DFT results

r2SCAN on r2SCAN+rVV10 geometries run on free-standing (001) slab of polar orthorhombic (Pca21) HfO₂ with 2 cation layers, polar axis c, with 2 H2O taken up on each face per 26 Å² cell, faces named by its polarization as cut (remark: not checked against measurements; the film left that phase as it relaxed, and what it became depends on the search) finished: slab energy in excess of the bulk crystal and free H₂O at 0 K, divided by the total area of both surfaces = -0.228 J/m^2, ΔE vs. bulk m-phase (P21/c) and free H₂O at 0 K = -124.7 meV per cation
PBEsol on r2SCAN+rVV10 geometries run on free-standing (111) slab of polar orthorhombic (Pca21) ZrO₂ with 5 cation layers, polar axis c, at -3% biaxial strain, bare, faces named by its polarization as cut (remark: not checked against measurements; the film left that phase as it relaxed, and what it became depends on the search) finished: (E_slab − N·E_bulk)/(2A), with E_bulk at the same strain as the slab = 0.969 J/m^2, ΔE vs. unstrained bulk m-phase (P21/c) = 374.7 meV per cation, vacuum level of the positively polarized surface relative to the negatively polarized surface = 0.00 eV